[hybrid DFT (HSE06)] ordered InP0.25As0.25Sb0.5 (space group R3m, rhombohedral), under an applied pressure of 2 GPa: volume = 30 Å³/atom